Simulation summary

1. α-cristobalite SiO2(101) with 4.9 single silanols per nm², band of the symmetric Si-C stretch of CH3 bonded to Si (mixed with the symmetric Si-O stretch of O bonded to two Si; one mode per cell) at the reacting site before the step O-SiMe3* + SiH(NMe2)3 → O-SiH(NMe2)2* + SiMe3(NMe2) (earlier: SiMe3(NMe2) binds at O-H and loses NMe2 as HNMe2), 1.6 nm² cell: DFT-PBEsol (remark: not checked against measurements; less sure, as it couples to atoms that were held) infrared intensity (per cell, field normal to the surface) 5.6 km/mol